{"formula": "Sb3AlGa2P2As4", "sg": "Cm", "xc": "GGA-PBEsol", "average bond length from Ga to its 4 closest atoms [Å]": 2.455, "average bond length from Al to its 4 closest atoms [Å]": 2.446}